{"compound": "rhombohedral Be2PbMg2Te5", "space_group": "R3m", "method": "r²SCAN", "hole effective mass mh* harmonically averaged over directions [m₀]": 0.853}
{"compound": "orthorhombic InScY2N4", "space_group": "Pmmm", "method": "GGA-PBEsol", "hole effective mass mh* harmonically averaged over directions [m₀]": 0.417}
{"compound": "tetragonal Sr2HFBr2", "space_group": "P-4m2", "method": "GGA-PBEsol", "remark": "doubtful", "hole effective mass mh* harmonically averaged over directions [m₀]": 1.378}
{"compound": "RbVCl6", "space_group": "C2/m", "method": "GGA-PBEsol", "remark": "doubtful", "hole effective mass mh* harmonically averaged over directions [m₀]": 1.488}
{"compound": "monoclinic VLi3O4", "space_group": "P2/c", "method": "GGA-PBEsol", "hole effective mass mh* harmonically averaged over directions [m₀]": 1.341}
{"compound": "monoclinic WMo3O12", "space_group": "Cm", "system": "under biaxial strain of +3% in the (001) plane", "method": "r2SCAN+rVV10", "remark": "doubtful", "hole effective mass mh* harmonically averaged over directions [m₀]": 2.048}
{"compound": "Sn2SeTe", "space_group": "Cm", "method": "MS0", "hole effective mass mh* harmonically averaged over directions [m₀]": 0.146}
{"compound": "triclinic C18H15IF3NO", "space_group": "P1", "method": "r2SCAN+rVV10", "remark": "doubtful", "hole effective mass mh* harmonically averaged over directions [m₀]": 2.976}
{"compound": "monoclinic Zn2Cd3Te4Se", "space_group": "Cm", "system": "6 GPa", "method": "vdW-DF", "hole effective mass mh* harmonically averaged over directions [m₀]": 0.213}
{"compound": "monoclinic NbInO4", "system": "under biaxial strain of -2% in the (001) plane", "method": "AM05", "remark": "doubtful", "hole effective mass mh* harmonically averaged over directions [m₀]": 1.954}
{"compound": "trigonal CsScSe2O8", "space_group": "P-3m1", "method": "mTASK", "remark": "doubtful", "hole effective mass mh* harmonically averaged over directions [m₀]": 3.397}
{"compound": "orthorhombic Ti2BaO5", "space_group": "Pnma", "system": "+1.5% biaxial strain in (100), no Poisson relaxation", "method": "GGA-PBEsol", "hole effective mass mh* harmonically averaged over directions [m₀]": 6.205, "strain energy [meV per atom]": 5.037, "average in-plane stress (tensile positive) [GPa]": 4.223}
{"compound": "monoclinic SbGaS2Se", "space_group": "Cm", "method": "r²SCAN", "remark": "doubtful", "hole effective mass mh* harmonically averaged over directions [m₀]": 0.874}
{"compound": "C16H30Si2", "space_group": "P-1", "system": "at 2 GPa", "method": "non-SCC DFTB+LJ (tight binding)", "remark": "doubtful", "hole effective mass mh* harmonically averaged over directions [m₀]": 6.555}
{"compound": "β-cristobalite SiO2", "space_group": "I-42d", "system": "+6.75% [100]/[001] shear strain", "method": "GGA-PBEsol", "remark": "doubtful", "hole effective mass mh* harmonically averaged over directions [m₀]": 2.283}
{"compound": "C3H5AuFN", "space_group": "P21/m", "method": "TASK", "remark": "doubtful", "hole effective mass mh* harmonically averaged over directions [m₀]": 2.418}